We ran SCAN on rhombohedral ordered Sr0.5Ca0.5BrCl (space group #160) (remark: doubtful: it includes the strain energy of another functional's geometry) and found that its alloy formation enthalpy from the R-3m parent compounds SrCaCl4 and SrCaBr4 is 15.88 meV/atom.
We ran PET-OMAD-S (machine-learned potential) on an As dopant on a Ge site in cubic OsV6Ge (space group #200) (1 of 4 replaced) and found that its energy of substitution is -0.4 eV.
When rhombohedral Sn2CdCaO6 (space group #146) is calculated with DFT (PBEsol), the electron band mass is 0.23 m₀.
When A15 Ti3Sb is calculated with DFT (PBE), the a is 5.219 Å. As measured, it has a = 5.217 Å (A15).